First-principles data

Task: estimate the MVS result for a (100) slab of RbSrCl2Br (P4/mbm, no. 127) (11.4 Å film).
Answer: electron affinity 1.41 eV

Task: estimate the DFT-HSE06 result for a (110) slab of Sn2OFBr (Cmme, no. 67) (7.7 Å film).
Answer: electron affinity 2.98 eV